Calculated properties

r2SCAN+U run on SrCu3Zr4O12 [Im-3] finished: TN = 11 K, magnetic transition temperature from mean-field theory (MFT) = 14 K, Curie–Weiss temperature = -6.4 K, magnon bandwidth W = 11 meV, highest magnon speed = 3.2 km/s
r2SCAN run on Zr5CuSn3 [P6_3/mcm] finished: C11 = 223 GPa, C12 = 83.7 GPa, C13 = 58.2 GPa, C33 = 215 GPa, C44 = 65.0 GPa
r2SCAN run on Hf2CrIr [Fm-3m] finished: magnetic moment per atom = 0.22 μ_B/atom
r2SCAN+rVV10 run on NiAuBi3 [P2_1/m] finished: volume per atom = 24.4 A^3/atom
r2SCAN run on HfTa4Nb3 [P4/mmm] finished: minimum Ta–Nb interatomic distance = 2.84 Å, minimum Hf–Ta interatomic distance = 2.93 Å
r2SCAN run on Ba4Pt2Ag5 [P2/m] finished: density of states at the Fermi level with spin-orbit coupling = 0.30 per eV per atom
r2SCAN run on vanadium monoarsenide [I4_1md] finished: minimum V–As interatomic distance = 2.50 Å
r2SCAN run on Cs2ZrF6 [P-3m1] finished: formation energy per atom = -3.69 eV/atom
r2SCAN run on Ag3SnI2F6 [C2/m] finished: Ag 4d electron count per atom (filled states) = 9.8, barycentre of the filled part of the Ag 4d band referenced to the Fermi energy = -2.50 eV, Sn 5s electron count per atom (filled states) = 0.5, barycentre of the filled part of the Sn 5s band referenced to the Fermi energy = -7.55 eV, Sn 5p electron count per atom (filled states) = 0.7, barycentre of the filled part of the Sn 5p band referenced to the Fermi energy = -5.15 eV
r2SCAN run on Mg2ZnP2 [P3m1] finished: in-plane (ab) electron effective mass = 0.27 mₑ, electron m* (∥ c) = 0.29 mₑ
r2SCAN run on Ni2Rh3Pt3 [Pmmm] finished: magnitude of ms(Ni) with SOC = 1.00 Bohr magnetons, magnitude of ms(Pt) with SOC = 0.20 Bohr magnetons, total spin moment M_spin with spin–orbit coupling (SOC) = 3.97 μB per formula unit
r2SCAN run on Sr2EuBiO6 [R-3] finished: computed Eg = 0.44 eV